Simulation summary

[B3LYP-D4/C-PCM] TS2 (In(OH)₂(H₂O)-NHIn(OH)₂(H₂O) + HCl, In–N cleavage, InN cluster model, aq.), 3 further explicit waters, etchant at 1 mol/L, its parts already together, a path on which the metal first binds the new group; at this point: In-N breaks and H transfer: internuclear distance of the scissile In–N bond to the leaving group = 2.946 Å, magnitude of the imaginary wavenumber = 139 cm⁻¹